Calculated properties

Formula, Symmetry, Case, Method, Result, measured
rhombohedral PtAu₂AgIn₂, #160, -, WC, DOS near E_F (about ±0.2 eV) 0.392 states/eV per atom, -
tetragonal manganese aluminum, #123, -1.5% uniaxial deformation along [110], DFT-PBEsol, "DOS near E_F (about ±0.2 eV) 0.540 states/eV per atom; average Fermi velocity 4.720 10⁵ m/s; spin polarization ratio near the Fermi energy -37.66 %; largest atomic spin magnetic moment 2.258 μ_B; energy difference ΔE with respect to the unstrained lattice 1.125 meV atom⁻¹; uniaxial stress (+ tensile, − compressive) -2.084 GPa", "unstrained MnAl (τ, P4/mmm): ordered moment = 1.94 μB (for Mn)"
triclinic BaAl, #2, -, DFT-r2SCAN, DOS near E_F (about ±0.2 eV) 0.594 states/eV per atom; Hill shear modulus 13.67 GPa; aggregate Young's modulus Y (VRH) 34.49 GPa; Poisson's ratio (Voigt–Reuss–Hill average) 0.261; longitudinal acoustic velocity (polycrystalline average) 3.344 km s⁻¹; S-wave velocity of the polycrystalline material 1.902 km s⁻¹, -
hexagonal Sc₃Ir₂Hg₃, #189, -, DFT-HSE06, DOS near E_F (about ±0.2 eV) 0.461 states/eV per atom; Hill shear modulus 49.14 GPa; aggregate Young's modulus Y (VRH) 128.6 GPa; elastic modulus C11 184.0 GPa; elastic modulus C12 96.17 GPa; elastic modulus C13 65.02 GPa, -
HgSe2, Fm-3m, -, OFR2, DOS near E_F (about ±0.2 eV) 0.840 states/eV per atom; average Fermi velocity 6.096 10⁵ m/s, -
monoclinic Ca₂Cu₃PdGe₂P₂, #5, -, BEEF-vdW, DOS near E_F (about ±0.2 eV) 0.270 states/eV per atom, -
gray tin (tin), -, -, rev-vdW-DF2, DOS near E_F (about ±0.2 eV) 0.088 states/eV per atom, -
monoclinic Ni₃AgSn₂Bi, #8, -, optPBE-vdW, DOS near E_F (about ±0.2 eV) 0.534 states/eV per atom, -